Calculated properties

| Crystal | Space group | Case | Method | Remark | Result | lab value |
|---|---|---|---|---|---|---|
| ordered SnS1.5Te0.5 | - | isolated sheet | HISS | - | valence band maximum below the vacuum level 6.73 eV | - |
| IrCo | P-3m1 | - | DFT (LDA) | - | density of states within about 0.2 eV of the Fermi energy 1.023 states/eV per atom; mean Fermi speed 3.779 10⁵ m/s; spin polarisation in the vicinity of the Fermi level 1.20 %; maximum atom-resolved spin moment 1.480 μB | - |
| LaRu2GeP (1 0 0) | #107 | film thickness 4.1 Å | SG4 | doubtful | density of states within about 0.2 eV of the Fermi energy 0.879 states/eV per atom | - |
| Ba2GaSn6 | Fm-3m | (110) surface, 14.4 Å film | optB88-vdW | doubtful: it includes the strain energy of another functional's geometry | surface energy 0.47 J/m^2 | - |
| alpha-vanadium(V) oxide | - | - | OFR2 | - | calculated widest gap in the density of states around EF 1.715 eV; calculated HOMO-LUMO energy gap ΔEHL 1.715 eV | band gap 2.2 eV (indirect) |
| SrTcO3 (1 0 0) | #12 | film thickness 12.2 Å | r²SCAN+rVV10 | - | surface energy 0.66 J/m^2 | - |
| Ti2Nb8Ge3Si3 | P1 | neutral Ge-on-Nb antisite (site 2 of 4), 32-atom cell, from the pure elements | OFR2 | doubtful: it includes the strain energy of another functional's geometry | E_f 1.92 eV | - |
| Sr2Pt6BSb | #166 | C_B, 1 in every 4 substituted | r²SCAN+rVV10 | doubtful | density of states within about 0.4 eV of the Fermi energy 0.309 states/eV per atom | - |
| delafossite silver aluminum oxide | #166 | Cr_Al, 1 in every 16 substituted | DFT (r2SCAN) | - | net spin magnetization integrated over the cell 3 μB; maximum atom-resolved spin moment 2.561 μB | - |
| NbRuRhAl | P4mm | (110) surface, 4.2 Å film | vdW-DF3-opt2 | doubtful: it includes the strain energy of another functional's geometry | surface energy 2.27 J/m^2 | - |
| KMnTe2 (1 0 0) | #119 | film thickness 4.3 Å | DFT (r2SCAN) | - | net spin moment 1.01 μ_B/atom | - |
| La5Ag4 (0 1 0) | #12 | film thickness 4.0 Å | vdW-DF-cx | - | density of states within about 0.2 eV of the Fermi energy 1.466 states/eV per atom | - |
| HfNi3Zn2 (10-10) | #164 | film thickness 3.6 Å | DFT (r2SCAN) | - | surface energy 1.95 J/m^2 | - |
| ordered Rb0.5K2.5As (11-20) | #156 | film thickness 11.5 Å | hybrid DFT (HSE06) | - | calculated bandgap 0.38 eV | - |
| MgRuIrGe | F-43m | Sn substituting for Mg, 1 in 8 | DFT (r2SCAN) | - | density of states within about 0.4 eV of the Fermi energy 0.254 states/eV per atom | - |
| ZrO2 (zirconium dioxide) | #137 | Mn_Zr, 1 in every 8 substituted | DFT (r2SCAN) | doubtful: it includes the strain energy of another functional's geometry | substitutional energy 6.37 eV | - |
| RhSb3S8 | R-3m | sheet, 2 layers | r²SCAN+D3(BJ) | - | E_vac − EF 5.22 eV | - |
| Sn4Hg2S3Te3 | Pm | - | DFT (PBEsol) | - | enthalpy of formation -0.27 eV per atom | - |
| Mo3Se4Te2 | #8 | - | r²SCAN+rVV10 | - | K0 45 GPa | - |
| CuAlF6 | #148 | V_Cu^{×}, periodic cell with 32 atoms | DFT (r2SCAN) | - | calculated widest gap in the density of states around EF 1.000 eV; calculated HOMO-LUMO energy gap ΔEHL 0.000 eV | - |
| Pt8PdCu2 | #12 | - | PET-OMAD-S (machine-learned potential) | - | enthalpy of formation -0.07 eV per atom | - |
| NbSiSb (1 0 0) | #129 | film thickness 3.6 Å | DFT (PBEsol) | - | E_vac − EF 4.35 eV | - |
| β-lutetium pyrosilicate | - | Ta_Lu, 1 in every 6 substituted | DFT (r2SCAN) | - | substitutional energy 5.74 eV | - |
| LaRuIn | P-62m | (10-10) surface, 6.4 Å film | PBEsol+DMFT | - | largest lasting magnetic moment of any d shell in the paramagnetic regime 0.096 μB; largest unscreened (instantaneous) d-shell local moment 1.450 μB; ratio of the quasiparticle effective mass to the band mass 1.065 | - |